DFT results

Task: estimate the ωB97X-D3(BJ) result for the oxidative addition reaction Ru(CO)$_4$ + CH$_3$OH → RuH(CH$_3$O)(CO)$_4$ in the gas phase.
Answer: partial charge on the product's ruthenium atom (Hirshfeld scheme) 0.29 e

Q: What does ωB97X-D3(BJ) give for the oxidative addition reaction Ru(CO)$_4$ + HI → RuHI(CO)$_4$ in the gas phase?
A: The partial charge on the product's ruthenium atom (Hirshfeld scheme) is 0.21 e.